The (110) surface of SrCu2Sb2 in P4/nmm (6.8 Å film) was studied in r2SCAN, where its ⟨d_NN⟩ equals 2.748 Å, its geometric slab thickness excluding atomic radii equals 4.946 Å and its shortest interatomic distance d_min equals 2.548 Å. Within PBE+D3(BJ), a 2D sheet of Ta₂Se₅ in Pmmn, no. 59 (1-layer) is found to have a ⟨d_NN⟩ of 2.391 Å, a z_max − z_min of the atomic positions of 5.398 Å, a unit cell dimension a of 4.628 Å and a unit-cell edge length b of 15.33 Å. A sheet of MgCd2Cl6 in P-31m (3 layers) was studied in r²SCAN+D3(BJ), where its ⟨d_NN⟩ equals 2.539 Å, its z_max − z_min of the atomic positions equals 14.61 Å and its avg. interlayer spacing equals 5.884 Å. Within PBE, the (110) surface plane of CsCl-type cesium iodide (9.9-Å-thick slab) is found to have a ⟨d_NN⟩ of 4.000 Å, a geometric slab thickness excluding atomic radii of 6.571 Å and a shortest interatomic distance d_min of 3.970 Å. Within PBE, the (010) surface of Ni2GeSi in Pmc21 (11.5 Å film) is found to have a ⟨d_NN⟩ of 2.306 Å, a geometric slab thickness excluding atomic radii of 10.10 Å and a shortest interatomic distance d_min of 2.231 Å. A sheet of Hf4TiS10 in C2/m (1 layer) was studied in PBE+D3(BJ), where its ⟨d_NN⟩ equals 2.500 Å, its z_max − z_min of the atomic positions equals 2.960 Å, its unit cell dimension a equals 3.573 Å and its unit-cell edge length b equals 30.85 Å. Within r2SCAN, the (010) surface plane of nickel diantimonide (NiSb₂) in Pnnm, no. 58 (12.5-Å-thick slab) is found to have a ⟨d_NN⟩ of 2.508 Å, a geometric slab thickness excluding atomic radii of 11.28 Å and a shortest interatomic distance d_min of 2.465 Å. The (10-10) surface plane of WZ indium phosphide (7.3-Å-thick slab) was studied in PBE, where its ⟨d_NN⟩ equals 2.519 Å, its geometric slab thickness excluding atomic radii equals 5.435 Å and its shortest interatomic distance d_min equals 2.480 Å.